First-principles data

Task: estimate the GGA-PBE result for Si2CO6 in C2 (+2% uniaxial strain along [010]).
Answer: maximum distance from O to its first-shell neighbors 1.625 angstrom and mean transverse normal strain -0.525 %

Task: estimate the GGA-PBE result for WO3 in Cmcm (+1.6% biaxial strain in the (010) plane).
Answer: maximum distance from O to its first-shell neighbors 1.934 angstrom and (010) out-of-plane strain -1.477 %